DFT results

transition-state theory on optB88-vdW//r²SCAN+rVV10 gives RuO4 adsorbed on a full inhibitor layer of butanoic acid (bound by nPrCOOH → C4H7O2* + ½ H2; 5.6 per nm²) on bare (100) face of TiN (1.78 nm² cell, gas at 10 Pa) (remark: not checked against measurements; each molecule is taken to wait as the bound ion; the adsorbed precursor is ionized, so this holds only at about one per cell; with estimated vibrations) a common logarithm of the fraction of sites occupied by the intact molecule at equilibrium at 250 °C, disregarding reactions of -0.7.
transition-state theory on r²SCAN+rVV10 predicts that bis(ethylcyclopentadienyl)ruthenium adsorbed on a full inhibitor layer of aniline (bound by aniline → aniline*; 3.3 per nm²), less one molecule per cell, on F-terminated amorphous HfO₂ (6.7 F nm⁻²) (1.19 nm² cell, gas at 10 Pa) (remark: not checked against measurements; one patch of a glass that a learned potential made; the slab has a lower form; with estimated vibrations) has a common logarithm of the fraction of sites occupied by the intact molecule at equilibrium at 250 °C, disregarding reactions of -4.6.